compound & symmetry & case & method & remark & highest optical phonon frequency at Γ [1/cm] \\
\hline
Pb4CGe3 & P-4m2 & -3% biaxial strain in the (001) plane & rev-vdW-DF2 & without LO-TO splitting & 379 \\